First-principles data

Q: What does PET-MAD-S 1.6 (machine-learned potential) give for Al2HgSe2 in C2/m, No. 12?
A: The bulk modulus B_0 is 18 GPa.

Q: What does TASK give for the Zr(Sc) defect in GaCo3Sc2 in R-3m, No. 166 (1/8 substitution) (remark: doubtful: a missing or small moment may come from starting with too little spin, or none)?
A: The average DOS within approximately ±0.4 eV of the Fermi level is 1.122 states/eV per atom.